Computed values

Q: What does r2SCAN give for the (010) surface of SnO(SO4) (C2/c) (ending in 2 O over S, 2 O, O and 2 Sn)?
A: The surface energy is 1.01 J/m2.

Task: estimate the r2SCAN result for the (001) face of BiCa2Na3O6 (Fddd, no. 70) (Na-terminated, with CaO2 beneath).
Answer: surface energy 1.05 J/m2

Q: What does r2SCAN+rVV10 give for the (101) face of GdRbTe4 (P4/nbm, no. 125) (Te-terminated, with Te and RbGd beneath)?
A: The surface energy is 0.55 J/m2.

Task: estimate the r2SCAN result for the (100) face of AgPd3Pt2 (P4/mmm, no. 123) (terminated by a half layer of Pd, with Pt2Ag beneath).
Answer: surface energy 1.75 J/m2

Q: What does r2SCAN+rVV10 give for the (10-1) face of CrS6Ti2 (C2/m, no. 12) (S-terminated, with S, Ti and S beneath)?
A: The surface energy is 0.29 J/m2.

Task: estimate the r2SCAN+rVV10 result for the (010) face of Nd2Te5 (Cmcm, no. 63) (terminated by 2 Te, with Nd and Te beneath).
Answer: surface energy 0.18 J/m2

Q: What does r2SCAN give for the (10-12) face of Au2GaMg (P6_3/mmc, no. 194) (terminated by a half layer of Au, with MgAu beneath)?
A: The surface energy is 0.99 J/m2.

Q: What does r2SCAN+rVV10 give for the (010) face of Ag2HgSe2SnTe2 (Fmm2, no. 42) (terminated by a half layer of Ag2Te2, with HgSnSe2 beneath)?
A: The surface energy is 0.46 J/m2.

Task: estimate the r2SCAN result for the (110) face of CoFeGe4 (Cmmm, no. 65) (terminated by a half layer of Co, with Ge beneath).
Answer: surface energy 1.77 J/m2

Q: What does r2SCAN give for the (100) face of In4Sr (C2/m, no. 12) (SrIn-terminated, with In beneath)?
A: The surface energy is 0.49 J/m2.

Q: What does r2SCAN+rVV10 give for the (001) surface of CsTmZnTe3 (Cmcm) (ending in half a plane of CsZnTe over Te)?
A: The surface energy is 0.50 J/m2.

Task: estimate the r2SCAN result for the (0001) surface of Cs2NaAl3F12 (R-3m) (ending in half a plane of Na over Cs).
Answer: surface energy 0.47 J/m2

Task: estimate the r2SCAN result for the (10-14) face of NASICON-type Mo2O12P3Sr (O-terminated, with O and Mo beneath).
Answer: surface energy 0.88 J/m2

Task: estimate the r2SCAN result for the (0001) face of Fe6ScSn6 (P6/mmm, no. 191) (terminated by a half layer of Sn, with Sn beneath).
Answer: surface energy 0.98 J/m2

Q: What does r2SCAN give for the (10-10) surface of Gd3CdAlS7 (P63) (ending in half a plane of Cd over S)?
A: The surface energy is 0.61 J/m2.

Q: What does r2SCAN give for the (100) surface of MoPt3Si4 (Pnma) (ending in 0.5 Pt (out of MoPt3) over 0.5 Si (out of 2 Si), 1.5 Si (out of 2 Si), MoPt2.5 (out of MoPt3) and 2 Si)?
A: The surface energy is 2.10 J/m2.

Q: What does r2SCAN+rVV10 give for the (20-1) face of Ga2Se5 (C2/m, no. 12) (Se-terminated, with Se and Ga beneath)?
A: The surface energy is 0.15 J/m2.

Task: estimate the r2SCAN result for the (100) face of B2 nickel monoaluminide (terminated by a half layer of Ni, with Al beneath).
Answer: surface energy 2.59 J/m2

Task: estimate the r2SCAN result for the (11-20) face of magnesium metastannate (R3c, no. 161) (O-terminated, with 2 O beneath).
Answer: surface energy 1.79 J/m2

Q: What does r2SCAN give for the (001) face of LaNb3O9 (P2_1/m, no. 11) (terminated by 2 O, with La beneath)?
A: The surface energy is 1.33 J/m2.

Task: estimate the r2SCAN+rVV10 result for the (0001) face of Ba3Bi2S4Te2 (R-3m, no. 166) (Te-terminated, with Bi beneath).
Answer: surface energy 0.15 J/m2

Q: What does r2SCAN give for the (101) surface of BaSr4O5 (C2/m) (ending in BaSr4O5 over BaSr4O5)?
A: The surface energy is 0.56 J/m2.

Task: estimate the r2SCAN+U result for the (110) face of O8P2Rb2V (P2_12_12_1, no. 19) (O-terminated, with RbO beneath).
Answer: surface energy 0.45 J/m2

Q: What does r2SCAN+rVV10 give for the (011) face of CsCuS4 (P2_12_12_1, no. 19) (Cs-terminated, with S beneath)?
A: The surface energy is 0.27 J/m2.

Task: estimate the r2SCAN result for the (10-10) face of 8H-carborundum (P6_3mc, no. 186) (terminated by a half layer of Si2C2, with Si3C3 beneath).
Answer: surface energy 3.68 J/m2
Experimentally, SiC (phase not stated) has a mean surface energy of 2.8 J/m² (ceramic).

Q: What does r2SCAN give for the (100) face of Ge3O8Zn2 (P4_332, no. 212) (terminated by a half layer of Zn, with Ge3O8, 2 Zn, Ge3O8, 2 Zn, Ge3O8, 2 Zn and Ge3O8 beneath)?
A: The surface energy is 1.16 J/m2.

Task: estimate the r2SCAN+rVV10 result for the (010) face of CdSb2 (Pna2_1, no. 33) (Cd-terminated, with Sb and Sb beneath).
Answer: surface energy 0.52 J/m2

Q: What does r2SCAN+rVV10 give for the (0001) face of 2H-niobium(IV) sulfide (S-terminated, with Nb beneath)?
A: The surface energy is 0.20 J/m2.

Q: What does r2SCAN give for the (001) face of LiO9P3Sr (P-1, no. 2) (O-terminated, with O and Sr beneath)?
A: The surface energy is 0.60 J/m2.

Q: What does r2SCAN give for the (100) surface of CaC2O4 (Pmna) (ending in 2 O over C)?
A: The surface energy is 0.28 J/m2.

Task: estimate the r2SCAN result for the (10-14) face of GaGeSr (P6_3/mmc, no. 194) (GaGe-terminated, with GaGe and 4 Sr beneath).
Answer: surface energy 0.59 J/m2

Q: What does r2SCAN+U give for the (010) surface of MnSiO3 (C2/c) (ending in MnO2 over Mn)?
A: The surface energy is 0.92 J/m2.